First-principles data

At the PBE0-D3(BJ)//ωB97X-D3(BJ) level, the gas-phase dissociative electron attachment e⁻ + MeSO3H → CH2SO2OH⁻ + H (parent molecule: methanesulfonic acid) (remark: not checked against measurements) shows a thermochemical threshold energy at 0 K of 2.07 eV.
At the r2SCAN-D4//ωB97X-D3(BJ) level, the gas-phase ion-pair formation e⁻ + Hf(MeCp)2Me → Hf(MeCp)2⁺ + CH3⁻ + e⁻ (remark: not checked against measurements) shows a thermochemical threshold energy at 0 K of 8.40 eV.
According to r2SCAN+rVV10, the reaction Ga(acac)* + F* + Hacac(g) → Ga(acac)2* + HF(g) at the added Ga atom (originally bonded to 6 F) on GaF₃ (011̄2) with one GaF₃ unit added (2.01 nm² cell) (remark: not checked against measurements; a state may be metastable) has a reaction energy of the ligand's uptake of -0.76 eV.
According to rev-vdW-DF2, the reaction CH3CH(CH3)NCCHN* → CH3C(CH3)NCCHN* + H* on Al/Co-terminated CoAl(110) has a C-H distance in the transition state (breaking bond) of 1.45 Å, a magnitude of the transition state's imaginary frequency (rigid slab) of 631 cm-1, a net Bader charge on the adsorbate in the transition state of -2.17 e and a zero-point correction to the forward barrier of -0.20 eV.
At the r2SCAN on r2SCAN+rVV10 geometries level, a surface Si atom (bonded to 4 N; 3.0 Å below the surface's top heavy atom; one of 7 alike) of amorphous Si3N4 with 4.3 F and 4.3 NH per nm² (remark: one small patch, and a learned potential made the glass; the surface is metastable, as it has a lower form) shows a Bader charge of Si (ground state) of 3.08 e, a Bader charge of Si (with the core hole, counting its charge) of 3.07 e and a range of the initial-state Si 2p3/2 shifts over the like atoms (highest less lowest) of 0.57 eV.
At the HSE level, interstitial C next to interstitial C in C (Fd-3m) (charge +1, spin 1/2, about C2h symmetry, nucleus: C with 4 C at 1.55 to 1.65 Å, 2.4 Å from the atom with the most spin, mean of 2 alike) shows an isotropic ¹³C hyperfine coupling a of 40.1 MHz, an axial ¹³C hyperfine coupling b (A∥ = a + 2b) of 1.40 MHz, a net spin on the atom (in its Voronoi cell) of 0.015 electrons, a net s spin on the atom (in its PAW sphere) of 0.005 electrons and a net p spin on the atom (in its PAW sphere) of 0.004 electrons.
According to DD-PBE0 on HSE06 geometries, Ru_Hf in monoclinic HfO₂ (charge +1, spin 3/2, about C1 symmetry, nucleus: Ru with 6 O at 1.87 to 2.06 Å, part of the defect and with the most spin) (remark: not checked against measurements) has a quadrupole coupling eQVzz/h of ¹⁰¹Ru of 57.7 MHz.
At the scalar-relativistic Hartree-Fock level, an isolated pair of neutral Co and Au atoms (lowest electronic state found, classical scattering by the repulsive part of the potential, by centre-of-mass energy) (remark: not checked against measurements) shows a momentum-transfer cross section (at 100 eV) of 4.56 Å², a momentum-transfer cross section (at 300 eV) of 2.84 Å², a momentum-transfer cross section (at 1000 eV) of 1.61 Å² and a momentum-transfer cross section (at 3000 eV) of 0.905 Å².
At the harmonic transition-state theory on RPBE//rev-vdW-DF2 level, CH₃CH₂CH₂CH₂* → CH₃CH₂CH₂CH* + H* on Rh(111) shows a log10 of the forward rate constant in s⁻¹ (200 °C) of 10.6, a log10 of the forward rate constant in s⁻¹ (300 °C) of 11.1, a log10 of the forward rate constant in s⁻¹ (400 °C) of 11.4 and a log10 of the backward rate constant in s⁻¹ (300 °C, per site at unit coverages) of 7.5.
According to transition-state theory with Eckart tunneling on PW6B95-D3(BJ)//ωB97X-D3(BJ), the gas-phase protolysis Ru(C2H5)Cp(CO)2 + N2H4 → Ru(NH2NH)Cp(CO)2 + C2H6 (remark: the same calculation in ωB97M-V missed its lab check on rates) has a log10 of the rate constant in cm³ molecule⁻¹ s⁻¹ (100 °C, high-pressure limit) of -45.8, a log10 of the rate constant in cm³ molecule⁻¹ s⁻¹ (200 °C, high-pressure limit) of -39.4, a log10 of the rate constant in cm³ molecule⁻¹ s⁻¹ (300 °C, high-pressure limit) of -35.1 and a log10 of the rate constant in cm³ molecule⁻¹ s⁻¹ (400 °C, high-pressure limit) of -32.1.
According to r²SCAN, Pca2₁ HfO₂ with 6.25% Sc on cation sites, compensated by vacancies on 1.56% of O sites ((111) film at -2% biaxial strain, one quasi-random Hf30Sc2O63 cell, single domain, axis 1 the long one and 3 along the polarization as counted from fluorite) (remark: not checked against measurements) has a piezoelectric constant d33,f of a clamped film (along its normal) of -2.42 pm/V.
At the ωB97M-V/SMD//B3LYP-D4 level, the 2nd TS of Si-O scission in SiO₂ wet etching (etchant NH₃, water solvent, cluster model SiF₃-OSiH₃) (3 further explicit waters, etchant at 1 mol/L, associative path; at this point: Si-N forms) shows a Si-O Wiberg bond order (bond to the leaving group) of 0.69, an intrinsic atomic orbital charge on the central Si of 2.01 e, an intrinsic atomic orbital charge on the leaving O of -1.03 e and a Si-N Wiberg bond order (forming bond) of 0.05.